Calculated properties

Calculations on the insertion reaction SiHCl3 + SiCl2 → SiHCl2SiCl3 in the gas phase with transition-state theory with Eckart tunneling on PW6B95-D3(BJ)//ωB97X-D3(BJ) (remark: the same calculation in ωB97M-V missed its lab check on rates; may be far slower at low pressure) yield a decadic logarithm of the reaction rate constant in cm³ per molecule per second at 100 °C in the high-pressure limit of -20.7, a decadic logarithm of the reaction rate constant in cm³ per molecule per second at 200 °C in the high-pressure limit of -19.5, a decadic logarithm of the reaction rate constant in cm³ per molecule per second at 300 °C in the high-pressure limit of -18.7 and a decadic logarithm of the reaction rate constant in cm³ per molecule per second at 400 °C in the high-pressure limit of -18.1.
With transition-state theory with Eckart tunneling on PW6B95-D3(BJ)//ωB97X-D3(BJ), we obtain for the abstraction SiH(CH3)3(g) + OH(g) → Si(CH3)3(g) + H2O(g) (remark: overstated, as the saddle lies below the reactants) a decadic logarithm of the reaction rate constant in cm³ per molecule per second at 100 °C in the high-pressure limit of -10.3, a decadic logarithm of the reaction rate constant in cm³ per molecule per second at 200 °C in the high-pressure limit of -10.5, a decadic logarithm of the reaction rate constant in cm³ per molecule per second at 300 °C in the high-pressure limit of -10.6 and a decadic logarithm of the reaction rate constant in cm³ per molecule per second at 400 °C in the high-pressure limit of -10.7.
With transition-state theory with Eckart tunneling on PW6B95-D3(BJ)//ωB97X-D3(BJ), we obtain for the gas-phase silylation Rh(acac)(cod) + Si2H6 → Rh(SiH3)(cod) + SiH3OC(CH3)(CHC(CH3)(O)) (acac: acetylacetonate, cod: 1,5-cyclooctadiene) (remark: not checked against measurements; a far lower saddle may exist) a decadic logarithm of the reaction rate constant in cm³ per molecule per second at 100 °C in the high-pressure limit of -21.2, a decadic logarithm of the reaction rate constant in cm³ per molecule per second at 200 °C in the high-pressure limit of -19.8, a decadic logarithm of the reaction rate constant in cm³ per molecule per second at 300 °C in the high-pressure limit of -19.0 and a decadic logarithm of the reaction rate constant in cm³ per molecule per second at 400 °C in the high-pressure limit of -18.4.
Calculations on the gas-phase addition OsO4 + HCl → OsO3(OH)Cl with transition-state theory with Eckart tunneling on CCSD(T)//ωB97X-D3(BJ) (remark: not checked against measurements; may be far slower at low pressure; its basis overbinds saddles with such heavy atoms, so the barrier is probably too low) yield a decadic logarithm of the reaction rate constant in cm³ per molecule per second at 100 °C in the high-pressure limit of -25.4, a decadic logarithm of the reaction rate constant in cm³ per molecule per second at 200 °C in the high-pressure limit of -22.7, a decadic logarithm of the reaction rate constant in cm³ per molecule per second at 300 °C in the high-pressure limit of -20.9 and a decadic logarithm of the reaction rate constant in cm³ per molecule per second at 400 °C in the high-pressure limit of -19.6.
Calculations on the vapor-phase abstraction reaction of MoBr4 with hydrogen atoms producing MoBr3 and HBr with transition-state theory with Eckart tunneling on PBE0-D3(BJ)//ωB97X-D3(BJ) (remark: not checked against measurements) yield a decadic logarithm of the reaction rate constant in cm³ per molecule per second at 100 °C in the high-pressure limit of -10.6, a decadic logarithm of the reaction rate constant in cm³ per molecule per second at 200 °C in the high-pressure limit of -10.4, a decadic logarithm of the reaction rate constant in cm³ per molecule per second at 300 °C in the high-pressure limit of -10.3 and a decadic logarithm of the reaction rate constant in cm³ per molecule per second at 400 °C in the high-pressure limit of -10.2.
With transition-state theory with Eckart tunneling on PBE0-D3(BJ)//ωB97X-D3(BJ), we obtain for the gas-phase protolysis SiH3N(CH3)2 + CH3OH → SiH2(N(CH3)2)(OCH3) + H2 (remark: the same calculation in ωB97M-V missed its lab check on rates) a decadic logarithm of the reaction rate constant in cm³ per molecule per second at 100 °C in the high-pressure limit of -29.1, a decadic logarithm of the reaction rate constant in cm³ per molecule per second at 200 °C in the high-pressure limit of -26.2, a decadic logarithm of the reaction rate constant in cm³ per molecule per second at 300 °C in the high-pressure limit of -24.2 and a decadic logarithm of the reaction rate constant in cm³ per molecule per second at 400 °C in the high-pressure limit of -22.8.
With transition-state theory with Eckart tunneling on ωB97M-V//ωB97X-D3(BJ), we obtain for the gas-phase proton-transfer reaction MoF6 + HI → MoF5I + HF (remark: this method missed its lab check on rates) a decadic logarithm of the reaction rate constant in cm³ per molecule per second at 100 °C in the high-pressure limit of -28.2, a decadic logarithm of the reaction rate constant in cm³ per molecule per second at 200 °C in the high-pressure limit of -25.0, a decadic logarithm of the reaction rate constant in cm³ per molecule per second at 300 °C in the high-pressure limit of -22.8 and a decadic logarithm of the reaction rate constant in cm³ per molecule per second at 400 °C in the high-pressure limit of -21.2.
With transition-state theory with Eckart tunneling on r²SCAN-D4//ωB97X-D3(BJ), we obtain for the abstraction Zn(C2H5)2(g) + OH(g) → Zn(CH3CH)(C2H5)(g) + H2O(g) (remark: in ωB97M-V at 300 °C it's limited by collisions, so only an upper bound; overstated, as the saddle lies below the reactants) a decadic logarithm of the reaction rate constant in cm³ per molecule per second at 100 °C in the high-pressure limit of -9.2, a decadic logarithm of the reaction rate constant in cm³ per molecule per second at 200 °C in the high-pressure limit of -9.2, a decadic logarithm of the reaction rate constant in cm³ per molecule per second at 300 °C in the high-pressure limit of -9.2 and a decadic logarithm of the reaction rate constant in cm³ per molecule per second at 400 °C in the high-pressure limit of -9.1.
With transition-state theory with Eckart tunneling on PBE0-D3(BJ)//ωB97X-D3(BJ), we obtain for the oxidative addition reaction Rh(CH2CHCH2)(CO)2 + NH3 → RhH(CH2CHCH2)(NH2)(CO)2 in the gas phase (remark: the same calculation in ωB97M-V missed its lab check on rates; may be far slower at low pressure) a decadic logarithm of the reaction rate constant in cm³ per molecule per second at 100 °C in the high-pressure limit of -37.4, a decadic logarithm of the reaction rate constant in cm³ per molecule per second at 200 °C in the high-pressure limit of -32.3, a decadic logarithm of the reaction rate constant in cm³ per molecule per second at 300 °C in the high-pressure limit of -29.0 and a decadic logarithm of the reaction rate constant in cm³ per molecule per second at 400 °C in the high-pressure limit of -26.6.
With transition-state theory with Eckart tunneling on PW6B95-D3(BJ)//ωB97X-D3(BJ), we obtain for the gas-phase reaction RuCp2 + Si(OH)4 → Ru(OSi(OH)3)Cp + CpH (second reactant: a molecular model of a silanol, in a model with no Si-H; surface modeled: silica) (remark: not checked against measurements) a decadic logarithm of the reaction rate constant in cm³ per molecule per second at 100 °C in the high-pressure limit of -41.2, a decadic logarithm of the reaction rate constant in cm³ per molecule per second at 200 °C in the high-pressure limit of -35.5, a decadic logarithm of the reaction rate constant in cm³ per molecule per second at 300 °C in the high-pressure limit of -31.8 and a decadic logarithm of the reaction rate constant in cm³ per molecule per second at 400 °C in the high-pressure limit of -29.2.
With transition-state theory with Eckart tunneling on ωB97M-V//ωB97X-D3(BJ), we obtain for the gas-phase abstraction Cu(acac)2 + CH3 → Cu(CH3C(O)CHC(CH2)O)(acac) + CH4 (acac: acetylacetonate) (remark: not checked against measurements) a decadic logarithm of the reaction rate constant in cm³ per molecule per second at 100 °C in the high-pressure limit of -17.6, a decadic logarithm of the reaction rate constant in cm³ per molecule per second at 200 °C in the high-pressure limit of -16.7, a decadic logarithm of the reaction rate constant in cm³ per molecule per second at 300 °C in the high-pressure limit of -16.0 and a decadic logarithm of the reaction rate constant in cm³ per molecule per second at 400 °C in the high-pressure limit of -15.4.
Calculations on the gas-phase reaction Si(CH3)2(N(CH3)2)2 + SiF(OSiH3)3 → SiF(CH3)2(N(CH3)2) + Si(OSiH3)3(N(CH3)2) (second reactant: a molecular model of a fluoride; surface modeled: silica) with transition-state theory with Eckart tunneling on ωB97M-V//ωB97X-D3(BJ) (remark: not checked against measurements) yield a decadic logarithm of the reaction rate constant in cm³ per molecule per second at 100 °C in the high-pressure limit of -27.1, a decadic logarithm of the reaction rate constant in cm³ per molecule per second at 200 °C in the high-pressure limit of -25.1, a decadic logarithm of the reaction rate constant in cm³ per molecule per second at 300 °C in the high-pressure limit of -23.8 and a decadic logarithm of the reaction rate constant in cm³ per molecule per second at 400 °C in the high-pressure limit of -22.8.
With transition-state theory with Eckart tunneling on CCSD(T)//ωB97X-D3(BJ), we obtain for vapor-phase H2O addition to VOCl3 producing V(OH)2Cl3 (remark: not checked against measurements; may be far slower at low pressure; its basis overbinds saddles with such heavy atoms, so the barrier is probably too low) a decadic logarithm of the reaction rate constant in cm³ per molecule per second at 100 °C in the high-pressure limit of -33.6, a decadic logarithm of the reaction rate constant in cm³ per molecule per second at 200 °C in the high-pressure limit of -29.5, a decadic logarithm of the reaction rate constant in cm³ per molecule per second at 300 °C in the high-pressure limit of -26.7 and a decadic logarithm of the reaction rate constant in cm³ per molecule per second at 400 °C in the high-pressure limit of -24.7.
Calculations on the gas-phase proton-transfer reaction WO2Cl2 + CH3OH → WO2(CH3O)Cl + HCl with transition-state theory with Eckart tunneling on r²SCAN-D4//ωB97X-D3(BJ) (remark: the same calculation in ωB97M-V missed its lab check on rates) yield a decadic logarithm of the reaction rate constant in cm³ per molecule per second at 100 °C in the high-pressure limit of -15.7, a decadic logarithm of the reaction rate constant in cm³ per molecule per second at 200 °C in the high-pressure limit of -15.4, a decadic logarithm of the reaction rate constant in cm³ per molecule per second at 300 °C in the high-pressure limit of -15.2 and a decadic logarithm of the reaction rate constant in cm³ per molecule per second at 400 °C in the high-pressure limit of -15.0.
With transition-state theory with Eckart tunneling on PW6B95-D3(BJ)//ωB97X-D3(BJ), we obtain for the gas-phase reaction Ru(dmpd)2 + Si(OH)4 → Ru(OSi(OH)3)(dmpd) + Hdmpd (second reactant: a molecular model of a silanol, in a model with no Si-H; surface modeled: silica; Hdmpd: 2,4-dimethyl-1,3-pentadiene, dmpd: 2,4-dimethylpentadienyl) (remark: not checked against measurements; part of the path wasn't followed, so the barrier may be higher) a decadic logarithm of the reaction rate constant in cm³ per molecule per second at 100 °C in the high-pressure limit of -23.7, a decadic logarithm of the reaction rate constant in cm³ per molecule per second at 200 °C in the high-pressure limit of -22.0, a decadic logarithm of the reaction rate constant in cm³ per molecule per second at 300 °C in the high-pressure limit of -20.9 and a decadic logarithm of the reaction rate constant in cm³ per molecule per second at 400 °C in the high-pressure limit of -20.1.
With transition-state theory with Eckart tunneling on CCSD(T)//ωB97X-D3(BJ), we obtain for the oxidative addition reaction Pt(CH3)2 + SiH2Cl2 → Pt(SiH2Cl)(CH3)2Cl in the gas phase (remark: the same calculation in ωB97M-V missed its lab check on rates; overstated, as the saddle lies below the reactants; may be far slower at low pressure; its basis overbinds saddles with such heavy atoms, so the barrier is probably too low) a decadic logarithm of the reaction rate constant in cm³ per molecule per second at 100 °C in the high-pressure limit of -9.6, a decadic logarithm of the reaction rate constant in cm³ per molecule per second at 200 °C in the high-pressure limit of -9.8, a decadic logarithm of the reaction rate constant in cm³ per molecule per second at 300 °C in the high-pressure limit of -10.4 and a decadic logarithm of the reaction rate constant in cm³ per molecule per second at 400 °C in the high-pressure limit of -11.0.
With transition-state theory with Eckart tunneling on ωB97M-V//ωB97X-D3(BJ), we obtain for the gas-phase abstraction Ir(MeCp)(chd) + H → Ir(cyclo[CH2CHCHCHCHCH])(MeCp) + H2 (chd: 1,3-cyclohexadiene) (remark: not checked against measurements) a decadic logarithm of the reaction rate constant in cm³ per molecule per second at 100 °C in the high-pressure limit of -13.4, a decadic logarithm of the reaction rate constant in cm³ per molecule per second at 200 °C in the high-pressure limit of -12.9, a decadic logarithm of the reaction rate constant in cm³ per molecule per second at 300 °C in the high-pressure limit of -12.5 and a decadic logarithm of the reaction rate constant in cm³ per molecule per second at 400 °C in the high-pressure limit of -12.2.
Calculations on the gas-phase reaction Si(CH3)2(N(CH3)2)2 + Si(CH3)(OSiH3)3 → Si(CH3)3(N(CH3)2) + Si(OSiH3)3(N(CH3)2) (second reactant: a molecular model of a methyl; surface modeled: a low-k organosilicate) with transition-state theory with Eckart tunneling on PBE0-D3(BJ)//ωB97X-D3(BJ) (remark: not checked against measurements) yield a decadic logarithm of the reaction rate constant in cm³ per molecule per second at 100 °C in the high-pressure limit of -51.7, a decadic logarithm of the reaction rate constant in cm³ per molecule per second at 200 °C in the high-pressure limit of -44.7, a decadic logarithm of the reaction rate constant in cm³ per molecule per second at 300 °C in the high-pressure limit of -40.1 and a decadic logarithm of the reaction rate constant in cm³ per molecule per second at 400 °C in the high-pressure limit of -36.8.
Calculations on the gas-phase oxidative addition MoCp(CO)(NO) + CH3OH → MoH(CH3O)Cp(CO)(NO) with transition-state theory with Eckart tunneling on ωB97M-V//ωB97X-D3(BJ) (ωB97X-V for some structures) (remark: this method missed its lab check on rates; may be far slower at low pressure) yield a decadic logarithm of the reaction rate constant in cm³ per molecule per second at 100 °C in the high-pressure limit of -15.5, a decadic logarithm of the reaction rate constant in cm³ per molecule per second at 200 °C in the high-pressure limit of -15.4, a decadic logarithm of the reaction rate constant in cm³ per molecule per second at 300 °C in the high-pressure limit of -15.3 and a decadic logarithm of the reaction rate constant in cm³ per molecule per second at 400 °C in the high-pressure limit of -15.2.
Calculations on the gas-phase proton-transfer reaction SiH2Cl2 + (CH3)3CNH2 → SiHCl2NHC(CH3)3 + H2 with transition-state theory with Eckart tunneling on PW6B95-D3(BJ)//ωB97X-D3(BJ) (remark: the same calculation in ωB97M-V missed its lab check on rates) yield a decadic logarithm of the reaction rate constant in cm³ per molecule per second at 100 °C in the high-pressure limit of -32.6, a decadic logarithm of the reaction rate constant in cm³ per molecule per second at 200 °C in the high-pressure limit of -29.1, a decadic logarithm of the reaction rate constant in cm³ per molecule per second at 300 °C in the high-pressure limit of -26.7 and a decadic logarithm of the reaction rate constant in cm³ per molecule per second at 400 °C in the high-pressure limit of -25.0.
With transition-state theory with Eckart tunneling on ωB97M-V//ωB97X-D3(BJ), we obtain for the gas-phase silylation Ir(EtCp)(cod) + SiH4 → Ir(SiH3)(cod) + EtCpH (EtCpH: 1-ethylcyclopentadiene, cod: 1,5-cyclooctadiene) (remark: not checked against measurements) a decadic logarithm of the reaction rate constant in cm³ per molecule per second at 100 °C in the high-pressure limit of -35.8, a decadic logarithm of the reaction rate constant in cm³ per molecule per second at 200 °C in the high-pressure limit of -29.4, a decadic logarithm of the reaction rate constant in cm³ per molecule per second at 300 °C in the high-pressure limit of -25.6 and a decadic logarithm of the reaction rate constant in cm³ per molecule per second at 400 °C in the high-pressure limit of -23.6.
With transition-state theory with Eckart tunneling on ωB97M-V//ωB97X-D3(BJ), we obtain for the gas-phase oxidative addition Co(CH2CHCH2)(CO)2 + SiH2Cl2 → Co(CH2CHCH2)(SiH2Cl)Cl(CO)2 (remark: this method missed its lab check on rates; may be far slower at low pressure) a decadic logarithm of the reaction rate constant in cm³ per molecule per second at 100 °C in the high-pressure limit of -23.5, a decadic logarithm of the reaction rate constant in cm³ per molecule per second at 200 °C in the high-pressure limit of -21.9, a decadic logarithm of the reaction rate constant in cm³ per molecule per second at 300 °C in the high-pressure limit of -20.8 and a decadic logarithm of the reaction rate constant in cm³ per molecule per second at 400 °C in the high-pressure limit of -20.0.
With transition-state theory with Eckart tunneling on r²SCAN-D4//ωB97X-D3(BJ), we obtain for the gas-phase protolysis WH2Cp2 + CH3OH → WH2(CH3O)Cp + CpH (remark: the same calculation in ωB97M-V missed its lab check on rates; part of the path wasn't followed, so the barrier may be higher) a decadic logarithm of the reaction rate constant in cm³ per molecule per second at 100 °C in the high-pressure limit of -31.0, a decadic logarithm of the reaction rate constant in cm³ per molecule per second at 200 °C in the high-pressure limit of -27.5, a decadic logarithm of the reaction rate constant in cm³ per molecule per second at 300 °C in the high-pressure limit of -25.2 and a decadic logarithm of the reaction rate constant in cm³ per molecule per second at 400 °C in the high-pressure limit of -23.6.
With transition-state theory with Eckart tunneling on r²SCAN-D4//ωB97X-D3(BJ), we obtain for the gas-phase silylation Ir(acac)(cod) + Si2H6 → Ir(SiH3)(cod) + SiH3OC(CH3)(CHC(CH3)(O)) (acac: acetylacetonate, cod: 1,5-cyclooctadiene) (remark: not checked against measurements; a far lower saddle may exist) a decadic logarithm of the reaction rate constant in cm³ per molecule per second at 100 °C in the high-pressure limit of -25.6, a decadic logarithm of the reaction rate constant in cm³ per molecule per second at 200 °C in the high-pressure limit of -21.8, a decadic logarithm of the reaction rate constant in cm³ per molecule per second at 300 °C in the high-pressure limit of -20.0 and a decadic logarithm of the reaction rate constant in cm³ per molecule per second at 400 °C in the high-pressure limit of -19.2.
Calculations on the reaction of InCl3 with SiHCl3 to form In(SiCl3)Cl2 and HCl in the gas phase with transition-state theory with Eckart tunneling on CCSD(T)//ωB97X-D3(BJ) (remark: not checked against measurements; its basis overbinds saddles with such heavy atoms, so the barrier is probably too low) yield a decadic logarithm of the reaction rate constant in cm³ per molecule per second at 100 °C in the high-pressure limit of -35.4, a decadic logarithm of the reaction rate constant in cm³ per molecule per second at 200 °C in the high-pressure limit of -31.1, a decadic logarithm of the reaction rate constant in cm³ per molecule per second at 300 °C in the high-pressure limit of -28.2 and a decadic logarithm of the reaction rate constant in cm³ per molecule per second at 400 °C in the high-pressure limit of -26.2.
With transition-state theory with Eckart tunneling on PBE0-D3(BJ)//ωB97X-D3(BJ), we obtain for the reaction of Al(CH3)3 with SiH2Cl2 to form Al(SiHCl2)(CH3)2 and CH4 in the gas phase (remark: not checked against measurements) a decadic logarithm of the reaction rate constant in cm³ per molecule per second at 100 °C in the high-pressure limit of -27.7, a decadic logarithm of the reaction rate constant in cm³ per molecule per second at 200 °C in the high-pressure limit of -25.0, a decadic logarithm of the reaction rate constant in cm³ per molecule per second at 300 °C in the high-pressure limit of -23.1 and a decadic logarithm of the reaction rate constant in cm³ per molecule per second at 400 °C in the high-pressure limit of -21.8.
With transition-state theory with Eckart tunneling on ωB97M-V//ωB97X-D3(BJ), we obtain for the gas-phase reaction MoO2Br2 + HOSiH2OSiH2OH → MoO2(OSiH2OSiH2OH)Br + HBr (second reactant: a molecular model of a pair of neighbouring silanols; surface modeled: silica) (remark: not checked against measurements; a proton relay through the neighboring OH wasn't searched, and can be far lower; another of the model's groups binds in the highest saddle, which may lie too low) a decadic logarithm of the reaction rate constant in cm³ per molecule per second at 100 °C in the high-pressure limit of -17.3, a decadic logarithm of the reaction rate constant in cm³ per molecule per second at 200 °C in the high-pressure limit of -17.2, a decadic logarithm of the reaction rate constant in cm³ per molecule per second at 300 °C in the high-pressure limit of -17.1 and a decadic logarithm of the reaction rate constant in cm³ per molecule per second at 400 °C in the high-pressure limit of -17.0.
With transition-state theory with Eckart tunneling on ωB97M-V//ωB97X-D3(BJ), we obtain for the gas-phase reaction SiCl3(CH2CH2CH3) + Si(O)(OSiH3)3 → SiCl3(CH2CHCH3) + Si(OH)(OSiH3)3 (second reactant: a molecular model of a non-bridging oxygen, which is an Si-O radical; surface modeled: silica) (remark: not checked against measurements; a lower saddle may exist; overstated, as the saddle lies below the reactants) a decadic logarithm of the reaction rate constant in cm³ per molecule per second at 100 °C in the high-pressure limit of -14.9, a decadic logarithm of the reaction rate constant in cm³ per molecule per second at 200 °C in the high-pressure limit of -15.5, a decadic logarithm of the reaction rate constant in cm³ per molecule per second at 300 °C in the high-pressure limit of -15.8 and a decadic logarithm of the reaction rate constant in cm³ per molecule per second at 400 °C in the high-pressure limit of -16.0.
Calculations on the gas-phase reaction Hf(CH3)2Cp2 + SiH(OSiH3)3 → HfH(CH3)2Cp + Si(OSiH3)3(cyclo[CHCHCHCHCH]) (second reactant: a molecular model of a hydride; surface modeled: silica) with transition-state theory with Eckart tunneling on ωB97M-V//ωB97X-D3(BJ) (remark: not checked against measurements; another of the model's groups binds in the highest saddle, which may lie too low) yield a decadic logarithm of the reaction rate constant in cm³ per molecule per second at 100 °C in the high-pressure limit of -40.2, a decadic logarithm of the reaction rate constant in cm³ per molecule per second at 200 °C in the high-pressure limit of -35.3, a decadic logarithm of the reaction rate constant in cm³ per molecule per second at 300 °C in the high-pressure limit of -32.1 and a decadic logarithm of the reaction rate constant in cm³ per molecule per second at 400 °C in the high-pressure limit of -29.8.
Calculations on the ligand redistribution GeCl4(g) + AlH3(g) → GeHCl3(g) + AlH2Cl(g) with transition-state theory with Eckart tunneling on PBE0-D3(BJ)//ωB97X-D3(BJ) (remark: not checked against measurements; part of the path wasn't followed, so the barrier may be higher; overstated, as the saddle lies below the reactants) yield a decadic logarithm of the reaction rate constant in cm³ per molecule per second at 100 °C in the high-pressure limit of -11.3, a decadic logarithm of the reaction rate constant in cm³ per molecule per second at 200 °C in the high-pressure limit of -11.7, a decadic logarithm of the reaction rate constant in cm³ per molecule per second at 300 °C in the high-pressure limit of -11.9 and a decadic logarithm of the reaction rate constant in cm³ per molecule per second at 400 °C in the high-pressure limit of -12.0.
Calculations on the gas-phase reaction Ru(EtCp)(dmpd) + Si(NH2)4 → Ru(NHSi(NH2)3)(dmpd) + EtCpH (second reactant: a molecular model of an amino group; surface modeled: silicon nitride; EtCpH: 1-ethylcyclopentadiene, dmpd: 2,4-dimethylpentadienyl) with transition-state theory with Eckart tunneling on PW6B95-D3(BJ)//ωB97X-D3(BJ) (remark: not checked against measurements; another of the model's groups binds in the highest saddle, which may lie too low) yield a decadic logarithm of the reaction rate constant in cm³ per molecule per second at 100 °C in the high-pressure limit of -38.9, a decadic logarithm of the reaction rate constant in cm³ per molecule per second at 200 °C in the high-pressure limit of -34.1, a decadic logarithm of the reaction rate constant in cm³ per molecule per second at 300 °C in the high-pressure limit of -31.0 and a decadic logarithm of the reaction rate constant in cm³ per molecule per second at 400 °C in the high-pressure limit of -28.8.
With transition-state theory with Eckart tunneling on PW6B95-D3(BJ)//ωB97X-D3(BJ), we obtain for the oxidative addition reaction IrH(CO)3 + NH3 → IrH2(NH2)(CO)3 in the gas phase (remark: the same calculation in ωB97M-V missed its lab check on rates; may be far slower at low pressure) a decadic logarithm of the reaction rate constant in cm³ per molecule per second at 100 °C in the high-pressure limit of -32.6, a decadic logarithm of the reaction rate constant in cm³ per molecule per second at 200 °C in the high-pressure limit of -28.6, a decadic logarithm of the reaction rate constant in cm³ per molecule per second at 300 °C in the high-pressure limit of -25.9 and a decadic logarithm of the reaction rate constant in cm³ per molecule per second at 400 °C in the high-pressure limit of -24.0.